First-principles data

hexagonal InBiO<sub>2</sub> [P6<sub>3</sub>/mmc, #194] | DFT (r2SCAN) | volume per atom: 16.8 Å³ per atom
alpha-SnO [P4/nmm] | optB86b-vdW | density of states within about 0.4 eV of the Fermi energy: 0.048 states/eV per atom